r²SCAN gives IrCo2Pt2 in P4/n (on the lattice of IrCo2Ni2) a density of states within about 0.4 eV of the Fermi level of 0.926 states/eV per atom, a spin polarisation near the Fermi level of -19.76 % and a largest spin moment on one atom of 1.824 μB. HSE predicts that Ca2Ag8BiSb in P-4m2 (+2.25% shear strain between [100] and [001]) has a density of states within about 0.4 eV of the Fermi level of 0.312 states/eV per atom, an energy relative to the unstrained cell of 0.991 meV/atom and a shear stress of 0.640 GPa. v2-sregTM predicts that MgScAu4Zn2 in R3m (R3m order with 50% unlike pairs) has a density of states within about 0.4 eV of the Fermi level of 0.386 states/eV per atom. optPBE-vdW gives MgLaIrGe$_2$ in F222, orthorhombic (I-4m2 order) a density of states within about 0.4 eV of the Fermi level of 0.508 states/eV per atom.